Simulation summary

| Compound | System | Functional | Remark | Hydrogen binding energy with respect to interstitial H 5.8 Å into amorphous InGaZn$_4$O$_7$ (positive = bound), Fermi level in the middle of the amorphous InGaZn$_4$O$_7$ band gap [eV] |
|---|---|---|---|---|
| N on O's site with added H near the interface of amorphous HfO2 on amorphous InGaZn4O7 | 2.7 Å into the amorphous InGaZn4O7 from interface 1 | DFT-HSE06 | one site in one model; includes a wider rearrangement of the stack; the passivant doesn't stay bonded at the defect; binding against interstitial H probably comes from the glass's unlike sites, not an attraction; not checked against measurements | 0.59 |